DFT-PBE run on GaInPAs (space group R3m), (0001) biaxial strain, ε = +0.75% finished: computed band gap = 0.15 eV
DFT-PBE run on ZrVCN (space group P3m1) finished: computed band gap = 0.00 eV